{"formula": "Ge-doped monoclinic Hf₀.₅Zr₀.₅O₂ (P21/c) with 6.25% of cation sites substituted", "case": "on a (001) polar-phase template at -3% epitaxial strain, in its own energetically favored orientation, one Hf₁₅Zr₁₅Ge₂O₆₄ quasirandom configuration", "xc": "r2SCAN+rVV10", "effective coordination number of Ge": 5.7, "mean bond length of Ge [Å]": 1.912, "effective coordination number of Hf": 6.5, "mean bond length of Hf [Å]": 2.102, "effective coordination number of Zr": 6.4, "mean bond length of Zr [Å]": 2.109}
{"formula": "Hf₀.₂₅Zr₀.₇₅O₂ in the tetragonal P42/nmc phase with 3.12% germanium substitution on the cation sublattice", "case": "fully relaxed Zr₂₄Hf₇GeO₆₄ supercell, one special quasi-random structure", "xc": "r2SCAN+rVV10", "effective coordination number of Ge": 4.0, "mean bond length of Ge [Å]": 1.793, "effective coordination number of Zr": 6.6, "mean bond length of Zr [Å]": 2.149, "effective coordination number of Hf": 6.7, "mean bond length of Hf [Å]": 2.144}
{"formula": "tetragonal (P42/nmc) ZrO2 with Ge on 6.25% of the cation sites", "case": "clamped to the polar phase's (111) plane at -2% biaxial strain, in its own lowest orientation, one quasi-random Zr30Ge2O64 cell", "xc": "r2SCAN+rVV10", "effective coordination number of Ge": 4.0, "mean bond length of Ge [Å]": 1.786, "effective coordination number of Zr": 6.5, "mean bond length of Zr [Å]": 2.138, "effective coordination number of O": 3.0, "mean bond length of O [Å]": 2.100}